Calculated properties

crystal, symmetry, case, theory, remark, result
ordered GaSe0.5S0.5, "P6_3mc, #186", -, PET-MAD-S 1.6+D3(BJ) (machine-learned potential), -, elastic constant C44 10.05 GPa; VRH Poisson's ratio 0.252
GaAl5PAs5, Cm, -, DFT-LDA, -, harmonic average of the effective mass of holes over crystal directions 0.215 m_e
ScZnTlC2, "P-4m2, #115", under 15 GPa, DFT-LDA, -, mean atomic volume 13.9 Å^3/atom
Ga3AlAs3Sb, "Pm, #6", -, PET-OMat-S (machine-learned potential), -, bulk modulus 55 GPa
1T-hafnium diselenide, "P-3m1, #164", under +4.5% shear between [11-20] and [0001], optB88-vdW, without LO-TO splitting, top zone-centre optical mode 218 cm-1
monoclinic AlNbO4, C2/m, -, GGA-PBEsol, doubtful, effective mass of electrons 1.29 m_e
gallium antimonide, "I-4m2, #119", under 1.5 GPa, optB88-vdW, -, N(E) within ~0.2 eV of EF 0.410 states/eV per atom; mean Fermi velocity ⟨vF⟩ 11.47 10⁵ m/s
Fe3Co4, "R-3m, #166", [11-20] axis strained uniaxially by +2.4%, SevenNet-0 (machine-learned potential), -, energy relative to the unstrained structure -1.589 meV/atom; applied uniaxial stress (σ > 0 for tension) 1.782 GPa